Computed values

formula & system & theory & remark & result \\
\hline
amorphous SiN:H network in which H makes up 20% of the atoms (Si₄₄N₆₂H₂₆ cell) & one NO molecule, energetically preferred site in one glass model, centered 2.8 Å from the nearest atom of the unperturbed network, closest approach N–H at 2.39 Å & PBE0-D3(BJ) on r2SCAN+rVV10 geometries & not checked against measurements; the glass is a bond-switching model; the search can miss sites where the gas takes an electron or reacts & incorporation energy relative to the isolated gas species (negative if bound) -0.39 eV \\
lone Al adatom on stepped Cu(111) at the B step (triangular microfacet) & - & RPBE & the same calculation in r2SCAN+rVV10 missed its lab check on barriers; the adatom is metastable, as it's lower once it enters or rearranges the surface & activation energy for adatom hopping on the upper terrace 0.038 eV; hopping activation energy along the base of the step 0.273 eV; downhill hopping barrier across the step, from the upper edge 0.449 eV; ESB for a descending hop (descent transition state relative to terrace transition state) 0.382 eV; push-out barrier for step descent, from the upper edge 0.038 eV; ES barrier for descent by exchange, E_saddle(step) − E_saddle(terrace) -0.028 eV \\